First-principles data

At the HSE06 on r2SCAN geometries level, Al interstitial at the vacancy-type Frank partial in Si in Fd-3m (Burgers vector 1/3⟨111⟩, line along ⟨110⟩, fault plane (111), core structure: 5/7 ring, with every atom fourfold, one defect per 15.4 Å of line) (remark: the same calculation in r2SCAN missed its lab check) shows a binding energy to the dislocation (positive = attractive) for a mid-gap Fermi level, charge state 0 at the core and +1 in the bulk of 1.58 eV and a binding energy to the dislocation in charge state +1 (positive = attractive) of 1.48 eV.
At the r2SCAN meta-GGA level, Al_Si at the C-core 90° Shockley partial in the basal plane of SiC in P6_3mc (4H polytype, Burgers vector 1/3⟨1-100⟩, line along ⟨11-20⟩, glide plane (0001), core structure: glide set, with the double-period reconstruction, one defect per 12.3 Å of line) (remark: this method missed its lab check in Si) shows a defect–dislocation binding energy at EF = EV + 0.48 eV, positive for attraction of 0.49 eV and a defect–dislocation binding energy at EF = EV + 2.4 eV, positive for attraction of 0.49 eV.